First-principles data

## reaction Ru(dmpd)2* → Ru(CH3C(CH2)CHC(CH2)CH2)(dmpd)* + H* on Ru(10-15) precovered with 1.2 dmpd per nm², 1.69 nm² cell, dmpd: 2,4-dimethylpentadienyl
r2SCAN+rVV10//rev-vdW-DF2 results
remark: the same calculation in rev-vdW-DF2 missed its lab check on clean surfaces' barriers
apparent activation energy relative to the gas-phase reactant: -3.36 eV

## corundum (Al2O3), La-on-Al substitution neighboring a Zr-on-Al substitution (La_Al–Zr_Al), charge -1, spin 1, about C1 symmetry, nucleus: Al with 6 O at 1.73 to 2.03 Å, 3.32 Å from the atom with the most spin
DD-PBE0 on HSE06 geometries results
remark: the isotropic part lacks core polarization
²⁷Al isotropic hyperfine coupling constant: 13.8 MHz
²⁷Al anisotropic hyperfine constant b (A∥ = a + 2b): 0.78 MHz

## C (Fd-3m), Be on C's site next to O on C's site, charge +1, spin 1/2, about Cs symmetry, nucleus: C with 4 C at 1.53 to 1.56 Å, 2.42 Å from the atom with the most spin, mean of 2 alike
DD-PBE0 on HSE06 geometries results
¹³C Fermi contact term a: 14.3 MHz
axial component b of the carbon-13 hyperfine tensor (A∥ = a + 2b): 5.04 MHz
local spin population from Voronoi analysis: 0.035 electrons

## GaSb (F-43m), under a constant hydrostatic tension of 2 GPa
PBEsol results
lattice constant a: 6.200 Å
measured: GaSb (zincblende, F-43m) at ambient pressure: a = 6.12 Å (293 K)

## cyclo[C(CH3)(O)CHCCHCH]* + * → cyclo[C(CH3)(O)CHCCCH]* + H* over Rh(100)
harmonic transition-state theory on rev-vdW-DF2 results
remark: this method missed its lab check on barriers
log10 of the forward rate coefficient in s⁻¹ at 200 °C: 8.2
log10 of the forward rate coefficient in s⁻¹ at 300 °C: 9.1
log10 of the forward rate coefficient in s⁻¹ at 400 °C: 9.8
base-10 logarithm of the per-site reverse rate constant in s⁻¹ at 300 °C and unit coverages: 8.9

## B_W substitutional defect in amorphous W64B20N16, mean of the per-site values
RPBE on r2SCAN geometries results
remark: not checked against measurements; a learned potential made the glass; sites were chosen for an easy hop of the host's atom
activation barrier for a jump into an adjacent vacant W site: 0.76 eV

## monoclinic HfO2, S-on-O substitution neighboring H in an interstitial position (S_O–H_i), minimum-energy configuration at every charge state
DD-r2SCAN results
remark: not checked against measurements
min eig(Pij), elastic dipole tensor, q = +1, EF − E_VBM = 0 (positive for expansion): -1.9 eV
intermediate principal component of the defect elastic dipole in charge state +1, Fermi energy at the valence-band maximum, positive for a defect that expands the host: 9.6 eV
maximum eigenvalue of the elastic dipole tensor Pij for q = +1 and EF = E_VBM (positive = expansive): 23.0 eV

## quartz (SiO2) (P3221), S-on-O substitution neighboring a Sn-on-Si substitution (S_O–Sn_Si), minimum-energy configuration at every charge state
DD-r2SCAN results
remark: the supercell may bias an open shell's anisotropy; not checked against measurements
min eig(Pij), elastic dipole tensor, q = +1, EF − E_VBM = 0 (positive for expansion): -0.3 eV
intermediate principal component of the defect elastic dipole in charge state +1, Fermi energy at the valence-band maximum, positive for a defect that expands the host: 4.9 eV
maximum eigenvalue of the elastic dipole tensor Pij for q = +1 and EF = E_VBM (positive = expansive): 11.0 eV

## reaction 151/5 CuAl(s) + Cu(hfac)(cod)(g) → 52/15 Cu9Al4(s) + 2/3 Al2O3(s) + 13/4 Al4C3(s) + 2 AlF3(s) + 13/4 CH4(g), cod: 1,5-cyclooctadiene, hfac: hexafluoroacetylacetonate
RPBE//rev-vdW-DF2 results
remark: this method missed its lab check, putting depositions too far uphill
ΔE_elec of reaction: -22.16 eV
ΔrG at 200 °C, pi = 1 bar for every gas: -23.22 eV
ΔrG at 300 °C, pi = 1 bar for every gas: -23.32 eV
ΔrG at 400 °C, pi = 1 bar for every gas: -23.45 eV

## reaction Ir(cod)(Cp)* → Ir(cyclo[CCH2CH2CHCHCH2CH2CH])(Cp)* + H* on Ir(111) precovered with 7.4 O per nm², 1.61 nm² cell, cod: 1,5-cyclooctadiene
harmonic transition-state theory on optB88-vdW//rev-vdW-DF2 results
remark: the same calculation in rev-vdW-DF2 missed its lab check on clean surfaces' barriers; the barrier may be too high, as the path starts above the reactants' lowest state; any barrier to entering the layer is left out; may be too fast, as any rise to the separated fragments isn't counted
log10 of the probability of reaction per impinging gas molecule at 300 °C, provided the layer does not block it: -2.3

## layered hexagonal (held flat) AlN with Ca on 6.25% of the cation sites and compensating vacancies on 2.08% of the N sites, stress-free, one quasi-random Al45Ca3N47 cell
HSE06 on r2SCAN+rVV10 geometries results
remark: this method missed its lab check
calculated Eg (counting any defect levels): 2.29 eV

## N(CH3)2 adsorbed on silicon-terminated TaSi2(10-12) after deposition of 11.8 at./nm² of silicon, surface cell area 1.53 nm²
RPBE//rev-vdW-DF2 results
remark: the same calculation in rev-vdW-DF2 missed its lab check on clean surfaces
formation energy w.r.t. CH4(g) + NH3(g) + H2(g): 1.62 eV
adsorption energy relative to that on the clean surface (positive = destabilized): -0.21 eV